Calculated properties

With GGA-PBEsol, we obtain for polar orthorhombic (Pca21) ZrO$_2$ with Nd on 6.25% of the cation sites and compensating vacancies on 1.56% of the O sites (+2% biaxial strain relative to the polar phase's (001) plane, lowest-energy orientation for this phase, one Zr$_{30}$Nd$_2$O$_{63}$ SQS cell) (remark: not checked against measurements) a film energy relative to the polar orthorhombic phase (Pca2_1) film of -12.8 meV per formula unit.